Calculated properties

hydroxylated (101) face of α-cristobalite SiO2 with 4.9 OH nm⁻² present as single silanols, band of the O-H stretch of weakly hydrogen-bonded OH bonded to Si (the highest in wavenumber of 3 such; one mode per cell) at the reacting site after the step Hf-O-H* + HfCl4 → Hf-O-HfCl3* + HCl (earlier: HfCl4 binds at O-H and loses Cl as HCl, then H2O replaces the grafted group's Cl with OH, releasing HCl (three times)), cell covering 1.6 square nanometres / rev-vdW-DF2 (remark: not checked against measurements; the product may have lower forms) / surface-normal component of the infrared intensity per cell 9.0 km/mol
β-Si3N4(0001) functionalized with NH2 at 6.0/nm² and NH at 6.0/nm², band of the scissor of NH2 bonded to Hf and Si (one mode per cell) at the reacting site after the step N-Hf(NH2)(NMe2)2* + NH3 → N-Hf(NH2)2(NMe2)* + HNMe2 (earlier: Hf(NMe2)4 binds at N-H and loses NMe2 as HNMe2, then NH3 replaces the grafted group's NMe2 with NH2, releasing HNMe2), cell covering 1.5 square nanometres / rev-vdW-DF2 (remark: not checked against measurements; the product may have lower forms) / surface-normal component of the infrared intensity per cell 2.7 km/mol
clean Si(111)-2×2 with adatoms, band of the wag of SiH2 bonded to C and Si (mixed with the rock of CH3 bonded to Si; Si-C stretch of CH3 bonded to Si; one mode per cell) at the reacting site after the step SiH3CH3(g) → SiH2CH3* + H* (at an adatom and the nearest rest atom (bare Si and bare Si)), 1.5 nm² cell / rev-vdW-DF2 (remark: not checked against measurements; the product may have lower forms) / surface-normal component of the infrared intensity per cell 4.6 km/mol